With HSE06+D3, we obtain for an isolated sheet of NiO2 (P63mc) (1 ML) a m_e* of 0.84 m_0. With r2SCAN+D3(BJ)-ATM, we obtain for Ga6P5As (C2) (remark: doubtful) a m_e* of 0.40 m_0. Calculations on Cs2KIrF6 (Fm-3m) with BLYP yield a m_e* of 1.96 m_0. Calculations on ordered Ga0.2Al0.8P0.2Sb0.8 (Imm2) with r2SCAN+SOC yield a m_e* of 0.16 m_0. Calculations on RbLi2YCl6 (R-3) with rev-vdW-DF2 (remark: doubtful) yield a m_e* of 0.52 m_0. With HSE, we obtain for Li2SnF6 (P321) a m_e* of 0.75 m_0. With r²SCAN, we obtain for Pb3S2Te (C2/c) (remark: doubtful) a m_e* of 0.17 m_0. With HSE06+D3, we obtain for an isolated sheet of VTe2H (R3m) (1 ML) a m_e* of 0.48 m_0. With r²SCAN, we obtain for AgCd2AlS4 (I-42m) a m_e* of 0.20 m_0. With TASK, we obtain for ordered Mg0.4Cd0.6Se0.2Te0.8 (R3m) a m_e* of 0.21 m_0. With r²SCAN, we obtain for ordered Ba0.5Sr0.5ZrAs2O8 (C2/m) (remark: doubtful) a m_e* of 0.98 m_0. Calculations on ordered ZnS0.8Te0.2 (I-4) with r²SCAN yield a m_e* of 0.17 m_0.